Within DFT-HSE06, AuLuO$_2$ (P6$_3$/mmc) is found to have a volume of 15.8 Å³ per atom.